## BaCaTiSnO6 (space group F-43m, no. 216)
HISS results
remark: doubtful
mean electron effective mass: 2.24 electron masses

## Pd3Nb2O8 (space group P-1, no. 2)
HSE06 hybrid DFT results
remark: doubtful
mean electron effective mass: 1.80 electron masses